Calculated properties

compound  system  method  remark  net spin on the atom (in its Voronoi cell) [electrons]
ZB GaAs  antisite gallium on the arsenic sublattice (Ga_As), charge +1, spin 3/2, about Td symmetry, nucleus: Ga with 3 As at 2.44 Å and 1 Ga at 2.56 Å, 2.56 Å from the atom with the most spin, mean of 4 alike  PBEsol on HSE06 geometries  the ground state is unsure  0.172
beta-Si3N4  nitrogen-site oxygen (O_N), charge -2, spin 1/2, on the N site with 3 Si at a mean 1.74 Å, about C1 symmetry, nucleus: Si with 4 N at 1.71 to 1.74 Å, 5.1 Å from the atom with the most spin  PBEsol on HSE06 geometries  this charge is never the stable one  0.008